Relaxed structures from a DFT study of these cases:
- a Si vacancy with added 2 H near the interface of HfSiO4 on Si(001)
- a Si vacancy near the interface of HfSiO4 on Si(001)

They can include metastable forms and reference structures, such as a clean host or a free molecule. Learned potentials proposed many of the starting structures, and made any amorphous part.

A periodic cell (H6Hf19O88Si122), relaxed in r2SCAN:
235
Lattice="10.8885 0 0 0 10.8885 0 -1.2979 0.0441 32.6726" pbc="T T T"
O 9.281 1.425 0.141
O 1.25 3.931 0.063
O 3.633 6.815 0.078
Si 4.863 5.765 0.429
Si 5.66 10.236 0.438
Si 0.29 5.212 0.456
Si 8.138 2.496 0.631
Si 7.473 8.643 0.613
Si 10.383 0.342 0.693
Si 2.325 2.875 0.742
Si 2.582 7.92 0.719
Si 9.372 4.168 1.736
Si 6.522 1.225 1.765
Si 6.5 6.859 1.781
Si 3.89 4.139 1.899
Si 3.885 9.516 1.856
Si 9.229 9.557 1.88
Si 1.087 1.402 2.04
Si 1.146 6.714 2.06
Si 7.936 5.481 3.088
Si 5.237 2.675 3.15
Si 10.603 8.163 3.222
Si 2.513 10.878 3.23
Si 7.9 0.013 3.28
Si 10.629 2.832 3.291
Si 5.178 8.133 3.276
Si 2.553 5.416 3.383
Si 6.613 4.073 4.497
Si 3.856 1.373 4.58
Si 9.277 1.406 4.603
Si 9.243 6.804 4.569
Si 1.131 9.511 4.57
Si 6.557 9.511 4.623
Si 1.132 4.085 4.688
Si 3.878 6.809 4.695
Si -0.22 0.016 5.926
Si 5.272 5.412 5.947
Si 2.498 2.697 5.993
Si 7.929 2.752 5.95
Si 10.63 5.475 5.963
Si 2.481 8.182 5.982
Si 7.93 8.156 5.98
Si 5.195 10.887 5.953
Si 1.132 1.336 7.349
Si 6.575 1.358 7.286
Si 3.88 4.079 7.314
Si 9.292 4.095 7.331
Si 1.12 6.818 7.319
Si 6.585 6.787 7.349
Si 3.841 9.541 7.348
Si 9.331 9.532 7.308
Si 7.94 10.886 8.644
Si -0.23 2.724 8.688
Si 5.226 2.694 8.656
Si 7.947 5.442 8.713
Si 2.504 5.462 8.656
Si -0.183 8.186 8.697
Si 5.206 8.162 8.698
Si 2.49 10.879 8.739
Si 9.277 1.347 10.027
Si 6.565 4.041 10.024
Si 1.163 4.099 10.021
Si 9.331 6.831 10.028
Si 6.594 9.533 10.036
Si 3.875 1.37 10.054
Si 3.832 6.813 10.073
Si 1.181 9.498 10.135
Si 5.261 0.018 11.425
Si 7.917 2.703 11.406
Si 2.534 2.757 11.394
Si 5.178 5.38 11.356
Si -0.179 5.486 11.372
Si 7.962 8.165 11.387
Si -0.271 10.859 11.389
Si 2.601 8.175 11.582
Si 1.139 1.353 12.629
Si 6.615 6.69 12.623
Si 9.325 4.099 12.653
Si 6.546 1.388 12.833
Si 3.85 4.108 12.841
Si 1.12 6.805 12.846
Si 9.249 9.546 12.807
Si 4.019 9.626 12.931
H 5.759 7.524 13.495
Si -0.224 2.7 13.938
Si 7.925 5.366 14.039
Si 2.478 0.07 14.054
Si 5.17 2.735 14.241
Si 2.425 5.403 14.229
Si -0.295 8.174 14.167
Si 7.837 10.858 14.197
H 4.211 7.715 14.6
Si 9.298 1.434 15.305
Si 0.986 4.018 15.424
Si 9.068 6.864 15.427
Si 1.155 9.586 15.405
Si 3.646 1.439 15.545
Si 6.372 9.58 15.539
Si 6.611 4.081 15.552
Si 3.702 6.779 15.65
Si -0.138 0.198 16.622
Si -0.537 5.333 16.593
Si 5.609 5.887 16.657
Si 8.344 2.98 16.792
Si 7.224 7.623 16.786
Si 4.865 10.819 16.829
Si 1.971 2.479 16.912
Si 2.692 8.541 16.86
O 9.335 4.223 17.258
O 0.887 1.278 17.396
O 3.831 9.642 17.53
H 9.987 10.321 17.636
O 0.316 6.196 17.674
O 5.305 0.845 18.127
O 8.18 2.057 18.096
H 5.284 5.549 18.067
O 1.987 8.289 18.318
O 2.32 3.025 18.394
O 7.521 7.646 18.417
Hf 0.513 7.197 19.318
O 3.082 0.668 19.623
Si 4.717 1.027 19.613
O 9.842 8.601 19.757
O -0.369 0.478 19.85
Hf 3.119 9.448 19.914
Hf 8.78 1.751 19.962
Hf 1.45 2.125 19.988
O 9.713 5.92 19.954
O -0.188 3.292 20.118
O 4.082 7.762 20.088
O 5.018 2.477 20.232
O 4.256 5.073 20.238
O 7.442 0.426 20.302
O 1.872 6.284 20.334
Hf 8.147 7.34 20.29
O 8.249 3.665 20.442
O 1.197 9.229 20.396
Si -0.3 9.868 20.521
O 5.133 10.57 20.485
Si 9.639 4.426 20.683
Si 3.448 6.397 20.733
Si 4.17 3.65 21.006
O 2.63 3.197 21.107
O 7.53 9.018 21.238
Si 6.559 10.393 21.437
O 6.986 6.262 21.61
O 1.335 0.972 21.902
O 9.282 1.697 22.114
O 3.12 9.788 22.068
O -0.713 9.94 22.079
O 9.918 4.774 22.25
O 3.57 6.592 22.314
O 9.241 7.394 22.294
O 4.85 3.916 22.488
O 5.691 9.268 22.603
Si 2.621 0.325 22.729
O 6.869 0.583 22.659
O 3.797 1.377 22.922
Si 7.968 1.689 23.128
Si 9.619 6.076 23.175
Hf 7.311 8.028 23.164
Hf -0.231 0.421 23.322
Hf 6.503 5.076 23.293
Hf 4.089 8.213 23.32
O 7.263 3.123 23.368
O 5.702 6.983 23.878
O 8.207 5.933 24.008
O 2.042 8.014 24.016
O 1.812 0.038 24.117
O -0.001 6.223 24.144
Hf 4.575 2.697 24.187
O 8.857 1.015 24.359
O 7.816 9.146 24.645
Si 1.3 6.833 24.864
O 5.664 1.311 25.014
O -0.27 10.037 24.956
O 5.605 4.414 25.157
O 2.394 5.672 25.194
O 3.943 9.213 25.166
O 3.012 3.132 25.317
Hf 1.714 9.44 25.723
Hf 8.825 10.326 25.794
Si 2.514 4.402 26.194
O 0.925 7.686 26.191
Si 5.888 1.106 26.578
Si 4.508 9.271 26.69
O 7.421 0.684 26.928
O 1.06 4.272 26.929
O 9.815 1.176 26.954
O 5.642 8.172 27.06
O 5.037 10.736 27.073
Hf 5.703 4.436 27.193
O 1.184 10.621 27.227
O 5.602 2.507 27.295
O 3.578 4.632 27.431
O 8.965 9.18 27.404
O 3.146 9.098 27.529
O 7.622 4.717 27.724
Si 0.191 0.775 27.822
O 1.124 2.011 28.392
O 5.188 6.143 28.637
Si 5.796 7.652 28.616
Hf 8.394 1.094 28.682
Hf 0.594 4.092 28.776
O 9.562 3.208 28.882
Si 8.468 8.89 28.905
Si 8.641 4.602 28.976
O 7.38 7.676 28.992
O 3.543 0.845 29.052
O -0.927 5.612 29.052
O -0.6 0.305 29.192
O 7.833 10.263 29.475
Si 2.312 1.693 29.565
O 5.245 3.804 29.553
O 1.617 5.712 29.637
O 4.904 8.566 29.586
Hf 3.68 5.043 29.69
Hf 3.348 9.779 29.664
O 7.167 2.076 29.788
O -1.088 8.505 29.819
O 2.407 3.306 29.882
O 1.618 8.765 29.921
O 7.719 4.559 30.32
Si 6.547 3.405 30.432
Hf 0.179 7.01 30.391
O 1.586 0.655 30.593
Hf 0.201 10.09 30.731
O 3.994 5.382 31.579
O 3.865 10.259 31.564
O -0.931 6.085 31.724
H 6.606 8.286 31.918
O 6.137 3.194 31.974
O 0.426 8.413 32.059
O -1.017 10.779 32.051
H 1.732 2.215 32.324

A periodic cell (H6Hf19O88Si122), relaxed in r2SCAN:
235
Lattice="10.8885 0 0 0 10.8885 0 -1.2979 0.0441 32.6726" pbc="T T T"
O 1.207 3.935 0.045
O 9.241 1.424 0.127
O 3.592 6.811 0.062
Si 0.254 5.221 0.441
Si 4.828 5.771 0.429
Si 5.633 10.245 0.433
Si 8.104 2.497 0.623
Si 7.434 8.644 0.604
Si 10.348 0.345 0.675
Si 2.281 2.882 0.73
Si 2.554 7.923 0.716
Si 9.332 4.178 1.715
Si 6.482 1.233 1.753
Si 6.455 6.868 1.777
Si 3.846 9.528 1.836
Si 3.846 4.145 1.888
Si 9.19 9.562 1.863
Si 1.042 1.41 2.026
Si 1.106 6.721 2.047
Si 5.189 2.678 3.134
Si 7.89 5.481 3.069
Si 10.557 8.165 3.204
Si 2.465 10.88 3.209
Si 7.855 0.015 3.261
Si 10.58 2.84 3.27
Si 5.125 8.144 3.256
Si 2.507 5.422 3.369
Si 6.564 4.076 4.477
Si 9.191 6.807 4.546
Si 1.079 9.518 4.548
Si 3.804 1.376 4.556
Si 9.224 1.415 4.578
Si 6.496 9.518 4.597
Si 1.081 4.094 4.663
Si 3.825 6.824 4.675
Si 10.608 0.023 5.894
Si 7.877 2.755 5.931
Si 5.22 5.422 5.914
Si 10.576 5.477 5.938
Si 7.857 8.153 5.94
Si 5.139 10.893 5.932
Si 2.44 2.7 5.959
Si 2.422 8.19 5.964
Si 9.241 9.538 7.249
Si 1.066 1.35 7.311
Si 6.516 1.364 7.265
Si 3.822 4.09 7.264
Si 9.243 4.096 7.31
Si 1.055 6.825 7.294
Si 6.533 6.781 7.327
Si 3.779 9.554 7.326
Si 5.169 2.725 8.609
Si 2.441 5.45 8.612
Si -0.304 8.188 8.628
Si 7.88 10.885 8.618
Si 2.412 0.016 8.697
Si -0.29 2.724 8.671
Si 7.899 5.432 8.697
Si 5.148 8.161 8.658
Si 9.211 1.347 10.012
Si 3.804 1.425 9.988
Si 6.523 4.028 10.01
Si 1.105 4.101 10.003
Si 3.771 6.799 10.009
Si 9.269 6.826 10.019
Si 1.023 9.524 10.021
Si 6.531 9.527 10.002
Si 5.167 0.059 11.302
Si 5.143 5.39 11.313
Si 7.854 2.664 11.417
Si 2.481 2.784 11.389
Si -0.236 5.47 11.368
Si 2.382 8.158 11.358
Si 7.893 8.161 11.376
Si -0.347 10.874 11.388
Si 1.087 1.369 12.631
Si 6.593 6.644 12.623
Si 3.731 9.635 12.576
Si 9.291 4.062 12.656
Si 6.457 1.31 12.822
Si 3.841 4.142 12.819
Si 1.091 6.814 12.81
Si 9.182 9.519 12.807
H 4.613 8.834 13.441
H 5.738 7.396 13.572
Si 2.424 0.04 14.001
Si -0.211 2.735 13.96
Si 7.903 5.33 14.029
Si 5.145 2.724 14.215
Si 2.635 5.658 14.2
Si -0.329 8.153 14.155
Si 7.679 10.711 14.213
Si 9.232 1.347 15.246
Si 1.155 4.129 15.384
Si 9.082 6.801 15.43
Si 1.151 9.536 15.394
Si 3.663 1.377 15.5
Si 6.614 4.028 15.548
Si 4.178 7.191 15.6
Si 6.235 9.25 15.774
Si -0.157 0.171 16.56
Si -0.472 5.287 16.559
Si 5.664 5.801 16.742
Si 8.368 2.908 16.763
Si 1.995 2.467 16.861
Si 2.75 8.575 16.866
Si 4.846 10.809 16.893
Si 7.329 7.448 16.954
O 0.839 1.318 17.244
O 9.429 4.115 17.155
H 10.003 10.33 17.629
O 0.282 6.146 17.709
O 3.725 9.765 17.657
O 5.335 0.873 18.142
O 8.216 2.04 18.106
H 5.154 5.386 18.073
O 2.066 8.157 18.287
O 2.332 2.954 18.37
O 7.662 7.513 18.553
Hf 0.578 7.159 19.323
O 3.152 0.697 19.701
Si 4.783 1.04 19.652
O -0.303 0.477 19.843
O 9.924 8.574 19.796
Hf 3.197 9.453 19.908
Hf 8.844 1.739 19.965
Hf 1.526 2.142 20.036
O 9.812 5.896 20.06
O 4.146 7.762 20.106
O -0.118 3.285 20.194
O 7.523 0.399 20.319
O 5.106 2.486 20.27
O 4.352 5.083 20.274
O 1.943 6.258 20.346
O 1.279 9.252 20.334
Hf 8.26 7.305 20.421
O 8.315 3.649 20.465
Si -0.223 9.867 20.512
O 5.21 10.565 20.493
Si 9.7 4.4 20.767
Si 3.513 6.397 20.752
Si 4.258 3.662 21.041
O 2.711 3.228 21.122
O 7.609 9.01 21.309
Si 6.628 10.384 21.463
O 7.053 6.241 21.7
O 1.386 0.986 21.921
O 9.337 1.679 22.121
O 3.168 9.788 22.077
O -0.61 9.927 22.077
O 9.925 4.739 22.345
O 3.616 6.596 22.333
O 9.297 7.383 22.4
O 4.908 3.915 22.535
O 5.736 9.266 22.626
Si 2.669 0.322 22.739
O 6.914 0.597 22.67
O 3.837 1.382 22.932
Si 8.025 1.692 23.138
Hf 7.339 8.027 23.233
Hf -0.181 0.414 23.331
Si 9.653 6.051 23.27
Hf 4.126 8.216 23.339
O 7.344 3.133 23.394
Hf 6.556 5.062 23.367
O 5.728 6.988 23.928
O 2.077 8.009 24.041
O 1.855 0.035 24.127
O 8.245 5.927 24.109
Hf 4.577 2.698 24.222
O 0.047 6.186 24.219
O 8.909 1.016 24.367
O 7.822 9.173 24.693
Si 1.348 6.831 24.906
O 5.675 1.31 25.032
O -0.232 10.032 24.967
O 5.621 4.397 25.194
O 2.451 5.68 25.23
O 3.977 9.233 25.175
O 3.008 3.124 25.343
Hf 1.749 9.446 25.739
Hf 8.868 10.345 25.813
Si 2.527 4.401 26.22
O 0.97 7.692 26.225
Si 5.913 1.106 26.595
Si 4.538 9.274 26.698
O 7.454 0.705 26.932
O 1.065 4.288 26.94
O -1.046 1.192 26.96
O 5.657 8.163 27.067
O 5.081 10.729 27.103
Hf 5.712 4.429 27.235
O 1.21 10.636 27.238
O 5.613 2.5 27.316
O 8.985 9.189 27.415
O 3.584 4.618 27.462
O 3.168 9.108 27.529
O 7.632 4.716 27.747
Si 0.215 0.788 27.83
O 1.141 2.027 28.401
Si 5.806 7.658 28.627
Hf 8.414 1.109 28.692
O 5.193 6.152 28.654
Hf 0.603 4.101 28.788
O 9.574 3.212 28.904
Si 8.477 8.902 28.913
Si 8.651 4.605 28.998
O 7.39 7.687 29.003
O 3.55 0.858 29.058
O -0.919 5.617 29.061
O -0.583 0.314 29.194
O 5.255 3.818 29.546
O 7.845 10.277 29.478
Si 2.323 1.705 29.58
O 1.624 5.724 29.642
O 4.913 8.578 29.589
Hf 3.68 5.054 29.701
Hf 3.353 9.788 29.658
O 7.174 2.084 29.791
O -1.079 8.517 29.823
O 2.414 3.316 29.903
O 1.624 8.776 29.925
O 7.726 4.559 30.341
Si 6.549 3.409 30.434
Hf 0.182 7.023 30.396
O 1.591 0.669 30.603
Hf 0.206 10.103 30.739
O 3.987 5.387 31.588
O 3.855 10.269 31.556
O -0.949 6.102 31.715
H 6.56 8.284 31.908
O 6.106 3.195 31.965
O -1.041 10.792 32.036
O 0.404 8.426 32.056
H 1.691 2.22 32.316

A periodic cell (H6Hf19O88Si122), relaxed in r2SCAN:
235
Lattice="10.8885 0 0 0 10.8885 0 -1.2979 0.0441 32.6726" pbc="T T T"
O 9.25 1.449 0.14
O 1.21 3.956 0.063
O 3.598 6.835 0.068
Si 0.255 5.243 0.449
Si 4.831 5.792 0.427
Si 5.63 10.267 0.435
Si 8.108 2.521 0.628
Si 7.438 8.675 0.616
Si 10.355 0.367 0.685
Si 2.287 2.905 0.743
Si 2.554 7.944 0.717
Si 9.331 4.205 1.723
Si 6.482 1.261 1.758
Si 6.455 6.898 1.786
Si 3.843 9.555 1.84
Si 3.849 4.174 1.899
Si 9.192 9.593 1.879
Si 1.046 1.436 2.04
Si 1.106 6.748 2.054
Si 5.195 2.709 3.145
Si 7.893 5.514 3.08
Si 2.472 0.02 3.223
Si 10.562 8.196 3.217
Si 7.856 0.051 3.274
Si 10.582 2.872 3.282
Si 5.125 8.181 3.268
Si 2.508 5.453 3.38
Si 6.566 4.113 4.49
Si 3.809 1.411 4.572
Si 9.225 1.453 4.594
Si 9.194 6.841 4.56
Si 1.084 9.55 4.562
Si 6.496 9.562 4.615
Si 1.08 4.127 4.68
Si 3.825 6.859 4.686
Si 10.614 0.059 5.906
Si 5.22 5.461 5.929
Si 5.148 0.058 5.962
Si 2.444 2.735 5.976
Si 7.881 2.799 5.951
Si 10.577 5.515 5.961
Si 2.427 8.225 5.982
Si 7.857 8.191 5.952
Si 1.072 1.382 7.33
Si 6.522 1.432 7.306
Si 3.823 4.131 7.281
Si 9.239 4.142 7.338
Si 6.53 6.824 7.343
Si 1.06 6.86 7.319
Si 3.79 9.588 7.34
Si 9.243 9.578 7.257
Si 7.89 0.041 8.631
Si 2.45 5.487 8.64
Si -0.309 8.229 8.642
Si 2.429 0.044 8.71
Si -0.286 2.765 8.686
Si 5.173 2.811 8.662
Si 7.886 5.487 8.732
Si 5.154 8.202 8.687
Si 9.215 1.393 10.025
Si 3.824 1.456 9.998
Si 1.109 4.134 10.022
Si 3.776 6.842 10.044
Si 9.261 6.871 10.048
Si 1.033 9.549 10.026
Si 6.543 9.578 10.019
Si 6.51 4.138 10.101
Si 5.185 0.099 11.328
Si -0.309 0.031 11.376
Si 7.837 2.704 11.429
Si 2.506 2.809 11.388
Si -0.252 5.501 11.379
Si 2.367 8.173 11.383
Si 7.907 8.249 11.429
Si 5.137 5.548 11.481
Si 1.138 1.377 12.629
Si 3.78 9.613 12.563
Si 9.272 4.086 12.65
Si 1.077 6.804 12.837
Si 6.649 6.818 12.773
Si 9.257 9.59 12.815
Si 6.49 1.342 12.859
Si 3.836 4.135 12.854
H 4.729 8.743 13.293
Si -0.221 2.72 13.934
Si 2.476 0.027 14.016
Si 7.914 5.37 14.08
Si 5.163 2.74 14.245
Si 2.433 5.432 14.236
Si -0.314 8.173 14.165
Si 7.84 10.84 14.238
H 4.379 7.645 14.63
Si 9.324 1.427 15.293
Si 1.038 3.99 15.425
Si 1.173 9.549 15.395
Si 3.703 1.355 15.519
Si 9.114 6.82 15.451
Si 6.619 4.055 15.584
Si 3.78 6.759 15.658
Si 6.593 9.45 15.685
Si -0.116 0.171 16.604
Si -0.483 5.285 16.601
Si 5.655 5.861 16.725
Si 8.375 2.949 16.799
Si 4.936 10.719 16.798
Si 2.028 2.412 16.888
Si 7.338 7.553 16.882
Si 2.727 8.504 16.851
O 9.36 4.197 17.26
O 0.914 1.244 17.376
O 3.858 9.603 17.521
H 10.002 10.302 17.618
O 0.356 6.145 17.693
O 5.361 0.763 18.099
O 8.218 2.024 18.102
H 5.319 5.467 18.115
O 2.035 8.236 18.31
O 2.381 2.963 18.368
O 7.639 7.488 18.503
Hf 0.573 7.144 19.333
O 3.146 0.618 19.612
Si 4.783 0.969 19.59
O -0.314 0.428 19.844
O 9.905 8.546 19.782
Hf 3.179 9.4 19.908
Hf 8.837 1.702 19.96
Hf 1.515 2.075 19.976
O 9.808 5.865 20.016
O 4.146 7.716 20.078
O 5.084 2.422 20.209
O -0.117 3.241 20.151
O 4.332 5.027 20.248
O 7.506 0.37 20.307
O 1.946 6.232 20.332
Hf 8.234 7.271 20.366
O 1.261 9.187 20.393
O 8.319 3.617 20.454
Si -0.238 9.822 20.524
O 5.195 10.519 20.479
Si 9.71 4.367 20.728
Si 3.519 6.353 20.735
Si 4.242 3.594 20.997
O 2.701 3.145 21.088
O 7.588 8.969 21.275
Si 6.614 10.347 21.445
O 7.036 6.208 21.663
O 1.381 0.929 21.89
O 9.33 1.65 22.112
O 3.171 9.746 22.067
O -0.651 9.895 22.083
O 9.955 4.712 22.303
O 3.63 6.561 22.315
O 9.29 7.342 22.355
O 4.903 3.857 22.491
O 5.733 9.23 22.617
Si 2.661 0.28 22.721
O 6.909 0.556 22.657
O 3.829 1.338 22.924
Si 8.014 1.657 23.124
Si 9.656 6.016 23.229
Hf 7.343 7.988 23.201
Hf -0.19 0.386 23.319
Hf 6.546 5.027 23.325
Hf 4.13 8.178 23.334
O 7.332 3.098 23.373
O 5.735 6.952 23.912
O 2.075 7.984 24.023
O 8.244 5.88 24.061
O 1.845 10.891 24.11
Hf 4.568 2.67 24.195
O 0.04 6.168 24.19
O 8.898 0.985 24.356
O 7.839 9.126 24.668
Si 1.34 6.808 24.884
O 5.674 1.299 25.019
O -0.239 10.012 24.963
O 5.613 4.373 25.167
O 2.445 5.657 25.21
O 3.968 9.204 25.172
O 3.006 3.103 25.328
Hf 1.738 9.424 25.728
Hf 8.856 10.312 25.799
Si 2.527 4.381 26.205
O 0.963 7.667 26.206
Si 5.908 1.093 26.582
Si 4.527 9.266 26.695
O 7.442 0.671 26.921
O -1.057 1.176 26.949
O 1.066 4.275 26.929
O 5.658 8.168 27.07
O 5.053 10.73 27.087
Hf 5.709 4.419 27.206
O 1.204 10.625 27.223
O 5.63 2.491 27.309
O 3.586 4.603 27.445
O 8.979 9.166 27.409
O 3.16 9.093 27.532
O 7.626 4.72 27.73
Si 0.208 0.776 27.817
O 1.131 2.017 28.393
O 5.186 6.144 28.642
Si 5.801 7.65 28.626
Hf 8.406 1.1 28.676
Hf 0.599 4.098 28.776
O 9.569 3.213 28.882
Si 8.471 8.892 28.909
Si 8.647 4.606 28.98
O 7.384 7.678 29.008
O 3.535 0.847 29.059
O -0.921 5.618 29.054
O -0.591 0.305 29.184
O 5.251 3.809 29.546
O 7.839 10.27 29.468
Si 2.309 1.699 29.576
O 1.621 5.722 29.635
O 4.906 8.565 29.594
Hf 3.681 5.047 29.694
Hf 3.349 9.778 29.658
O 7.178 2.079 29.789
O -1.086 8.514 29.824
O 2.407 3.312 29.891
O 1.614 8.779 29.926
O 7.725 4.56 30.325
Si 6.551 3.407 30.427
Hf 0.181 7.024 30.39
O 1.574 0.679 30.611
Hf 0.194 10.109 30.74
O 3.979 5.399 31.585
O 3.852 10.274 31.557
O -0.949 6.113 31.716
H 6.569 8.315 31.921
O 6.115 3.207 31.962
O -1.042 10.805 32.045
O 0.401 8.436 32.057
H 1.696 2.243 32.328

A periodic cell (H6Hf19O88Si122, charge +1, net moment 1 μB), relaxed in r2SCAN:
235
Lattice="10.8885 0 0 0 10.8885 0 -1.2979 0.0441 32.6726" pbc="T T T"
O 9.26 1.421 0.133
O 1.229 3.929 0.05
O 3.617 6.81 0.074
Si 0.272 5.213 0.439
Si 4.848 5.764 0.424
Si 5.647 10.237 0.43
Si 8.12 2.494 0.621
Si 7.456 8.641 0.598
Si 10.365 0.34 0.678
Si 2.304 2.874 0.726
Si 2.568 7.918 0.711
Si 9.353 4.17 1.716
Si 6.502 1.225 1.753
Si 6.481 6.863 1.771
Si 3.867 9.517 1.84
Si 3.869 4.138 1.886
Si 9.209 9.555 1.864
Si 1.066 1.403 2.025
Si 1.127 6.713 2.046
Si 5.214 2.673 3.132
Si 7.915 5.478 3.067
Si 10.581 8.159 3.201
Si 2.491 10.875 3.208
Si 7.878 0.01 3.262
Si 10.606 2.834 3.27
Si 5.154 8.135 3.257
Si 2.531 5.414 3.366
Si 6.591 4.073 4.474
Si 9.217 6.802 4.545
Si 1.107 9.51 4.544
Si 3.832 1.371 4.555
Si 9.252 1.409 4.577
Si 6.526 9.515 4.601
Si 1.106 4.087 4.665
Si 3.855 6.81 4.673
Si 5.172 0.008 5.935
Si 10.64 0.016 5.893
Si 7.908 2.755 5.928
Si 5.247 5.409 5.921
Si 10.601 5.471 5.938
Si 7.889 8.149 5.944
Si 2.47 2.693 5.961
Si 2.456 8.182 5.954
Si 1.097 1.341 7.313
Si 6.551 1.372 7.268
Si 3.85 4.071 7.277
Si 9.266 4.095 7.313
Si 1.092 6.816 7.282
Si 6.558 6.778 7.324
Si 3.815 9.544 7.316
Si 9.279 9.537 7.254
Si 5.21 2.718 8.639
Si 2.469 5.442 8.611
Si -0.251 8.178 8.623
Si 7.916 10.891 8.615
Si -0.259 2.719 8.669
Si 7.917 5.435 8.699
Si 5.177 8.162 8.661
Si 2.458 10.887 8.696
Si 3.836 1.392 10.008
Si 9.24 1.353 10.011
Si 1.135 4.093 9.999
Si 6.535 4.061 10.039
Si 3.803 6.792 10.003
Si 9.302 6.831 9.995
Si 1.072 9.525 10.027
Si 6.576 9.524 9.993
Si -0.23 5.465 11.342
Si 5.246 0.024 11.369
Si 7.872 2.677 11.409
Si 2.527 2.773 11.383
Si 5.157 5.434 11.37
Si 2.418 8.099 11.402
Si 7.957 8.181 11.358
Si -0.298 10.875 11.378
Si 3.649 9.712 12.522
Si 1.131 1.367 12.611
Si 9.285 4.087 12.639
Si 6.602 6.763 12.633
Si 3.846 4.128 12.83
Si 1.06 6.776 12.821
Si 9.242 9.542 12.795
Si 6.501 1.359 12.858
H 5.826 7.692 13.508
Si -0.202 2.743 13.945
Si 7.901 5.377 14.028
Si 2.449 0.043 14.069
Si 5.166 2.758 14.242
Si 2.455 5.459 14.209
Si -0.312 8.162 14.153
Si 7.856 10.854 14.206
H 4.221 7.923 14.58
Si 9.301 1.467 15.28
Si 1.054 4.037 15.434
Si 9.09 6.828 15.418
Si 1.123 9.561 15.41
Si 3.693 1.404 15.523
Si 6.605 4.109 15.569
Si 3.744 6.904 15.578
Si 6.75 9.707 15.962
Si -0.164 0.201 16.596
Si -0.495 5.324 16.597
Si 5.613 5.963 16.626
Si 8.355 2.988 16.807
Si 2.003 2.442 16.909
Si 7.342 7.58 16.879
Si 2.697 8.568 16.878
Si 4.907 10.826 16.874
O 0.893 1.26 17.328
O 9.369 4.215 17.251
O 3.855 9.657 17.51
H 9.957 10.343 17.621
O 0.321 6.22 17.672
H 5.189 5.628 18.01
O 8.207 2.047 18.095
O 5.285 0.892 18.152
O 2.007 8.305 18.329
O 2.346 2.966 18.395
O 7.624 7.496 18.489
Hf 0.546 7.186 19.342
O 3.104 0.654 19.668
Si 4.733 1.026 19.658
O 9.875 8.584 19.782
O -0.329 0.456 19.856
Hf 8.816 1.726 19.975
Hf 1.493 2.123 20.045
O 9.79 5.894 20.011
Hf 3.148 9.441 19.981
O 4.128 7.758 20.07
O -0.144 3.274 20.16
O 7.482 0.394 20.306
O 5.052 2.466 20.284
O 4.323 5.066 20.256
O 1.934 6.264 20.307
O 8.293 3.646 20.442
Hf 8.209 7.292 20.38
O 1.226 9.194 20.434
Si -0.269 9.85 20.544
O 5.167 10.556 20.497
Si 9.679 4.399 20.73
Si 3.503 6.394 20.728
Si 4.217 3.656 21.044
O 2.67 3.218 21.129
O 7.563 8.992 21.272
Si 6.595 10.371 21.455
O 7.023 6.231 21.666
O 1.364 0.967 21.922
O 9.306 1.68 22.114
O 3.148 9.783 22.096
O -0.686 9.932 22.098
O 9.921 4.74 22.303
O 3.599 6.606 22.306
O 9.274 7.371 22.344
O 4.874 3.918 22.532
O 5.713 9.253 22.621
O 6.894 0.578 22.663
Si 2.647 0.321 22.759
O 3.818 1.379 22.933
Si 7.997 1.679 23.135
Si 9.642 6.05 23.229
Hf 7.329 8.015 23.21
Hf -0.208 0.409 23.348
O 7.308 3.119 23.381
Hf 6.536 5.051 23.353
Hf 4.119 8.197 23.356
O 5.719 6.974 23.918
O 2.068 8.003 24.038
O 1.832 0.036 24.141
O 8.233 5.926 24.067
Hf 4.57 2.693 24.224
O 0.032 6.196 24.18
O 8.885 1.009 24.365
O 7.82 9.156 24.668
Si 1.329 6.822 24.891
O 5.666 1.3 25.027
O -0.253 10.026 24.973
O 5.614 4.395 25.183
O 2.43 5.667 25.214
O 3.962 9.224 25.181
O 3.003 3.116 25.344
Hf 1.733 9.431 25.748
Hf 8.844 10.328 25.815
Si 2.517 4.395 26.215
O 0.949 7.676 26.215
Si 5.899 1.099 26.592
Si 4.527 9.269 26.703
O 7.438 0.691 26.932
O 1.056 4.281 26.937
O -1.061 1.176 26.957
O 5.651 8.161 27.07
O 5.061 10.727 27.1
Hf 5.706 4.427 27.228
O 1.19 10.612 27.25
O 5.605 2.498 27.308
O 8.968 9.173 27.413
O 3.577 4.619 27.454
O 3.156 9.096 27.533
O 7.624 4.714 27.741
Si 0.2 0.777 27.83
O 1.133 2.015 28.393
Si 5.798 7.651 28.629
Hf 8.401 1.102 28.691
O 5.186 6.144 28.651
Hf 0.596 4.091 28.783
O 9.566 3.208 28.896
Si 8.466 8.892 28.914
Si 8.645 4.601 28.991
O 7.381 7.677 29.01
O 3.547 0.847 29.054
O -0.924 5.613 29.058
O -0.597 0.313 29.198
O 5.249 3.809 29.546
O 7.835 10.269 29.478
Si 2.318 1.695 29.57
O 1.619 5.714 29.641
O 4.904 8.569 29.593
Hf 3.675 5.045 29.694
Hf 3.345 9.78 29.658
O 7.167 2.077 29.796
O -1.086 8.511 29.822
O 2.408 3.306 29.894
O 1.616 8.763 29.922
O 7.722 4.557 30.336
Si 6.545 3.406 30.433
Hf 0.178 7.014 30.384
O 1.589 0.656 30.595
Hf 0.202 10.093 30.73
O 3.994 5.378 31.584
O 3.857 10.263 31.56
O -0.942 6.094 31.717
H 6.587 8.281 31.904
O 6.116 3.195 31.971
O -1.027 10.779 32.045
O 0.414 8.416 32.057
H 1.713 2.21 32.314
